First-principles data

r2SCAN run on a-InGaZnO4 (cooling rate 270 K/ps), Zn atom (bonded to 4 O and 1 H; to 4 O without the defect; 1.93 Å from the defect) at an O vacancy holding one H (charge -1; as H on metal; the missing O was bonded to 2 In, 1 Ga and 1 Zn; nearest metals Ga at 1.8 Å, Zn at 1.9 Å, In at 2.3 Å, In at 3.5 Å and In at 3.6 Å) (remark: such values missed their lab check; a learned potential made the glass; metals trap two of the electrons, and in HSE06 such forms are almost never as stable as charge +1; includes a lasting rearrangement of the glass) finished: quadrupole coupling C_Q of ⁶⁷Zn = 33.7 MHz, field-gradient asymmetry η = 0.67
optB88-vdW//rev-vdW-DF2 run on Al/Co-terminated CoAl(110) with adsorbed CH2NC (remark: the same calculation in rev-vdW-DF2 missed its lab check) finished: formation energy (against CH4(g), NH3(g) and H2(g)) = 2.81 eV